| formula | space group | theory | calculated bandgap [eV] |
|---|---|---|---|
| InMoS₃ | P312 | HSE06 | 1.3 |
| In₂AlSb₃ | I4̄m2 | r2SCAN+rVV10 | 0.7 |